Task: estimate the PBEsol result for Li2S (space group Pnma).
Answer: m_h* (harmonic average over directions) 0.712 m₀

Q: What does HSE06 give for Ga2NP (space group P-4m2)?
A: The calculated bandgap energy is 1.3 eV.

Q: What does LAK give for Mg7Sn (space group P-6m2)?
A: The mean density of states in a window of roughly ±0.2 eV centred on E_F is 0.435 states/eV per atom.

Task: estimate the PBEsol result for NbTiO4 (space group Pmn21) (+1.2% biaxial strain in the (100) plane).
Answer: maximum first-shell bond length around oxygen 2.057 Å and relative change in the (100) interplanar spacing -0.878 %

Task: estimate the PBEsol result for ZrSiC2 (space group P63mc) (+2% biaxial strain in the (0001) plane).
Answer: lowest optical-branch frequency at the BZ center (negative for an imaginary mode) 34.35 1/cm

Task: estimate the r2SCAN result for SnZnCu2S4 (space group I-4) (+2% biaxial strain in the (001) plane).
Answer: calculated bandgap energy 0.4 eV

Task: estimate the GLLB-SC result for gamma-Sn3N4.
Answer: average electron effective mass 0.10 m₀

Task: estimate the PBEsol result for Hf4Ni3P8 (space group P-4m2) (on the lattice of Ti4Ni3P8).
Answer: calculated bandgap energy 0.0 eV

Q: What does PBEsol give for ZrAl2CaO6 (space group P4/mmm)?
A: The Debye temperature (elastic) is 834.7 K.

Q: What does LDA give for L12 FeNi3 (space group Pm-3m)?
A: The mean density of states in a window of roughly ±0.2 eV centred on E_F is 0.699 states/eV per atom, the ⟨v_F⟩ is 3.345 10⁵ m/s, the spin polarization ratio near the Fermi energy is -59.03 % and the maximum atom-resolved spin moment is 2.916 Bohr magnetons.
As measured, it has an ordered moment of 2.99 μB (Cu3Au type, for Fe, ordered state).

Q: What does PET-OMat-S (machine-learned potential) give for FePO4-II (-2% biaxial strain in the (001) plane)?
A: The ΔE vs. the undeformed cell is 7.504 meV/atom and the mean in-plane stress (negative in compression) is -5.401 GPa.

Q: What does PBEsol give for anatase TiO2 (space group I41/amd) (+1.5% shear strain between [100] and [001])?
A: The ΔE vs. the undeformed cell is 0.347 meV/atom and the tangential stress is 0.688 GPa.